Calculated properties

Q: What does the study of a defect in HSE06 (with r²SCAN+rVV10's lattice and size correction) give for interstitial H in Ge12O3N14 (space group Cm)?
A: The interstitial H donor level below the CBM (HSE06) is 0.95 eV, the acceptor transition level of the defect above the valence band maximum (HSE06) is 2.87 eV, the ionisation energy of the defect's deepest level with respect to the nearer band edge (HSE06) is 0.95 eV and the HSE06 formation energy of H_i⁺ at the VBM (H2 gas reference) is -1.29 eV.